Calculations on the (10-11) facet of V2PdC in R-3m (terminated by a half-occupied layer of Pd over V) with r2SCAN yield a Pd surface-atom displacement along the outward normal, referenced to the slab center of -0.24 Å.
With HSE06, we obtain for the (110) facet of ordered ZnTe0.25Se0.75 in P-43m (terminated by Zn2TeSe over Zn2Se2, from the bulk band edges) an ionization potential (IP) of 6.09 eV.
Calculations on a La-on-K antisite in KLaTe2 in R-3m (at the chemical potential limit most favorable to the defect) with r²SCAN+rVV10 with HSE06 band edges (remark: further charges may be stable) yield a formation energy (E_F = E_g/2) of -0.91 eV.
Calculations on migration of the S interstitial in fluorite-type calcium fluoride (q=+2) with r2SCAN yield a 3D migration barrier of 1.09 eV.
Calculations on the (111) facet of SrIr2 in Fd-3m (terminated by Ir over Sr) with r2SCAN yield a WF of 3.18 eV.
Calculations on an Au-on-Li antisite in lithium tetrafluoroaurate in C2/c with HSE06 (remark: further charges may be stable) yield a transition level ε(2+/1+) measured from the VBM of 0.01 eV, a transition level ε(2+/1+) measured down from the CBM of 4.33 eV, a transition level ε(1+/0) measured from the VBM of 2.24 eV and a transition level ε(1+/0) measured down from the CBM of 2.09 eV.
Calculations on the (10-1) facet of ordered SnSe0.75S0.25 in Pm (terminated by Sn over Sn and Se, from the bulk band edges) with HSE06 yield an ionization potential (IP) of 4.69 eV.
With r2SCAN, we obtain for the neutral Y vacancy in Y5PdAl4 in P4/mmm (Wyckoff position 1a at (0, 0, 0), Y-rich limit) a defect formation energy of 1.46 eV.
Calculations on the (010) surface of Hf3BN2 in Immm (ending in Hf3BN2 over Hf3BN2) with r2SCAN yield a WF of 3.11 eV.
With r2SCAN, we obtain for the (101) surface of Gd2OSe2 in Pnma (ending in Se (out of GdSe2) over GdSe (out of GdSe2) and GdSe) an E_SS − E_V (filled surface states) of 0.51 eV, a depth of empty surface states below the conduction band minimum of 0.10 eV and a scalar surface stress ½ Tr f (positive if tensile) of 0.0 N/m.
With HSE06, we obtain for a Zn-on-S antisite in 2H-zinc sulphide a ZPL energy for hole capture by the +1 charge state of 1.98 eV, a reorganisation energy λ for hole capture by a centre of charge +1 of 0.66 eV, an avg. phonon energy (h⁺ capture at q = +1) of 22 meV, a lower-bound estimate of the Huang–Rhys parameter S for hole trapping in charge state +1 of 30.3, a classical activation barrier to radiationless hole capture at a centre of charge +1 of 0.66 eV and a luminescence peak if a centre of charge +1 captures a hole radiatively of 1.32 eV.
Calculations on the (100) facet of tetragonal yttrium fluorosulfide (terminated by YSF over YSF, from the bulk band edges) with HSE06 yield an E_vac − E_CBM of 3.90 eV.
Calculations on interstitial H in ordered CdSe0.2S0.8 in R3m with HSE06 yield a transition level ε(1+/0) measured from the VBM of 1.69 eV and a transition level ε(1+/0) measured down from the CBM of 0.02 eV.
With r²SCAN+rVV10 with HSE06 band edges, we obtain for Zn on Ag's site in AgZnInSe3 in Cm (in the growth that favours it most) a formation energy (E_F = E_g/2) of 0.22 eV.
With r2SCAN, we obtain for the (010) facet of Ba3Al4O9 in P-1 (terminated by O over 2 Al, from the bulk band edges) an ionization potential (IP) of 5.77 eV.
Calculations on a Ti–vacancy defect pair (Ti_Hf–V_O) in hafnon (hafnium silicate) with PBE0 (remark: some electrons of Ti_Hf–v_O(-3) may be the host's own) yield a binding energy E_b (positive means attraction) for Ti_Hf′ + V_O′′ → (Ti_Hf–V_O)′′′ of 0.29 eV.
With r2SCAN, we obtain for the (001) facet of LiSr2Si3 in Fddd (terminated by a half-occupied layer of Sr over LiSi3) a scalar surface stress ½ Tr f (positive if tensile) of -0.4 N/m.
With r2SCAN, we obtain for the (2-1-16) facet of octalithium plumbate in R-3 (terminated by O over Li3O2) an E_SS − E_V (filled surface states) of 0.34 eV, a depth of empty surface states below the conduction band minimum of 0.39 eV and a scalar surface stress ½ Tr f (positive if tensile) of 0.5 N/m.
With r²SCAN with HSE06 band edges, we obtain for the O vacancy in lanthanum disilicate in P1 (Wyckoff position 1a at (0.64, 0.04, 0.01), chemical potentials most favourable to the defect) (remark: further charges may be stable) a formation energy (E_F = E_g/2) of 0.54 eV.
With r²SCAN+rVV10, we obtain for the (010) facet of BaGa2Se4 in Cccm (terminated by a half-occupied layer of Ba over Se) a scalar surface stress ½ Tr f (positive if tensile) of -0.1 N/m.
Calculations on a random alloy of La0.267Y0.733Ir3B2 in P6/mmm with r2SCAN yield an average La–La nearest-neighbor distance of 3.10 Å, a ⟨d_NN(La–Y)⟩ of 3.13 Å, a ⟨d_NN(La–Ir)⟩ of 3.18 Å, a ⟨d_NN(La–B)⟩ of 3.16 Å, an average Y–Y nearest-neighbor distance of 3.12 Å and a ⟨d_NN(Y–Ir)⟩ of 3.14 Å.
Calculations on the neutral Pt vacancy in Sr3ZnPtO6 in R-3c (platinum chemical potential at its upper limit) with r2SCAN yield a defect formation energy of 4.85 eV.
With r2SCAN, we obtain for migration of the Ag interstitial in rutile germania (q=+2, unpaired electrons: 1) a migration barrier along [0 0 1] of 0.31 eV and an upper bound on the 3D migration barrier of 1.88 eV.
Calculations on the (0001) facet of ZrNiAl-type YPdAl (terminated by Pd2Al3 over Y3Pd) with r2SCAN yield a WF of 4.51 eV.